non-crystalline Ca$_{0.68}$Zr$_{0.2}$La$_{0.07}$Mg$_{0.05}$ was studied in r²SCAN (remark: a learned potential made the glass), where its ρ equals 2.475 g/cm3, its ⟨CN⟩ equals 12.2, its average distance between bonded atoms equals 3.747 Å and its formation energy per atom equals 0.154 eV/atom.

Within r2SCAN+rVV10, germanium-tellurium-sulfur glass (30 at.% Ge, 50 at.% Te and 20 at.% S) (remark: a learned potential made the glass) is found to have a ρ of 4.773 g/cm3, a modulus of elasticity in tension of 19.7 GPa, a ⟨CN⟩ of 2.62, an average distance between bonded atoms of 2.538 Å and a formation energy per atom of -0.0377 eV/atom.

Sn$_{0.52}$Si$_{0.3}$W$_{0.18}$O$_{x}$ glass was studied in r2SCAN+rVV10 (remark: a learned potential made the glass), where its ρ equals 5.032 g/cm3, its modulus of elasticity in tension equals 75.4 GPa, its ⟨CN_cation⟩ equals 4.98, its average distance between bonded atoms equals 1.904 Å and its formation energy per atom equals -2.13 eV/atom.

Within r2SCAN+rVV10, amorphous Si64B36 oxynitride with 15% N (remark: a learned potential made the glass) is found to have a ρ of 2.185 g/cm3, a modulus of elasticity in tension of 62.8 GPa, a ⟨CN_cation⟩ of 3.60, an average distance between bonded atoms of 1.567 Å and a formation energy per atom of -2.48 eV/atom.